compound; symmetry; case; theory; remark; result; experiment
PdCu2Sn; P-6m2, no. 187; -; DFT-LDA; -; "density of states within about 0.2 eV of the Fermi level 0.445 states/eV per atom; mean Fermi velocity 7.671 10⁵ m/s"; -
Mo4SSeTe6; Pm, no. 6; -; MACE-MPA-0+D3(BJ) (machine-learned potential); without LO-TO splitting; highest zone-center phonon frequency 358 cm-1; -
Na2PtO2; Immm, no. 71; biaxially strained by -2.4% in the (001) plane; DFT (PBE); -; mean electron effective mass 0.84 m_e; -
In3GaSe3S; P3m1; +1.5% biaxial strain in the (0001) plane; HSEsol; -; calculated smallest direct gap 0.760 eV; -
RbLuAsI; R3m, no. 160; -; MACE-MPA-0 (machine-learned potential); -; formation energy -1.2 eV/atom; -
beta-P4S5; -; +3.6% shear deformation between [100] and [010]; r²SCAN+D3(BJ); -; "energy relative to the unstrained cell 0.966 meV/atom; shear stress 0.374 GPa"; -
KLiBr3; R-3c; -; PBE+D4; -; formation energy -1.4 eV/atom; -
Co4MgPb; P-6m2; at 10 GPa; DFT (PBEsol); -; "lattice constant a 4.203 Å; lattice constant c 4.948 Å; density 10.25 g/cm³; mean distance to the nearest neighbour 2.393 Å; mean distance from the Co site to its first shell of neighbours 2.649 Å"; -
Pb2ZrTiO6; P4mm, no. 99; -; DFT (PBEsol); without LO-TO splitting; highest zone-center phonon frequency 783 cm-1; -
AgCuIn; Cm; +3% biaxial strain in the (001) plane; DFT (PBEsol); -; "longest distance from Cu to its first shell of neighbours 3.451 Å; strain normal to the (001) plane -4.877 %"; -
Ge2Si3; R3m; +2% biaxial strain in the (0001) plane; DFT-LDA; -; hole mass (harmonic mean over directions) 0.146 m_e; -
ZrPtS4; P2/m, no. 10; -; PET-OMAD-S+D3(BJ) (machine-learned potential); -; formation energy -1.0 eV/atom; -
SeMoS6; P4/mmm, no. 123; at 4 GPa; DFT-LDA; doubtful; density of states within about 0.2 eV of the Fermi level 0.597 states/eV per atom; -
Mg3CTe; Pm-3m, no. 221; biaxially strained by +1.2% in the (001) plane; DFT (PBEsol); -; volume 18 Å³/atom; -
InSc3O6; Pm, no. 6; -; r2SCAN meta-GGA; -; formation energy -3.2 eV/atom; -
B1 YBi; -; -; CHGNet 0.3.0 (machine-learned potential); -; "longitudinal speed of sound in a polycrystal 2.874 km/s; transverse speed of sound in a polycrystal 1.286 km/s; elastic Debye temperature 136.0 K"; -
Sc2GaN3; I4/mmm; -2.4% uniaxial strain along [001]; PET-OMat-S (machine-learned potential); -; "energy relative to the unstrained cell 5.341 meV/atom; uniaxial stress, positive in tension -6.651 GPa"; -
InAs; -; -; HSE06 hybrid DFT; -; calculated smallest direct gap 0.449 eV; band gap = 0.35 eV (298 K)
YScAl2N4; R-3m, no. 166; -; PET-OMAD-S+D3(BJ) (machine-learned potential); -; formation energy -1.7 eV/atom; -
LiCuBi2S6; R3; -; DFT (PBE); -; formation energy -0.2 eV/atom; -
BaCu2O2; I4_1/amd, no. 141; (100) in-plane biaxial strain of -4.5%, no out-of-plane cell relaxation; rigid-ion Morse (force field); -; "energy relative to the unstrained cell 39.52 meV/atom; mean in-plane stress, positive in tension -10.12 GPa"; -
ZrSnO4; Cmmm, no. 65; -; DFT (PBEsol); -; mean electron effective mass 0.37 m_e; -
wurtzite GaAs; -; biaxially strained by -2% in the (10-10) plane; GFN1-xTB (tight binding); -; "energy relative to the unstrained cell 6.930 meV/atom; mean in-plane stress, positive in tension -2.371 GPa"; -
Ag2NiInF7; Imma; -; PBE+U; -; net magnetic moment 0.0 μB/atom; saturation moment per atom = 0.00255 μB (spontaneous moment, extrapolated to 0 K, magnetisation)